tetragonal Ti₂WSn intermetallic (space group P4/mmm); r²SCAN; NN Ti–W separation 2.76 Å; NN Ti–Sn separation 2.89 Å
monoclinic sodium neptunium sulfide (Na₂NpS₃) (space group C2/m); r²SCAN; NN Np–S separation 2.70 Å; NN Na–S separation 2.81 Å